Calculations on LiMgPdSn [F-43m] with r2SCAN yield a calculated bandgap of 0.00 eV. Calculations on MgCdZn2Te4 [I-42m] with r2SCAN yield a unit cell dimension a of 6.284 Å and a c lattice constant of 12.74 Å.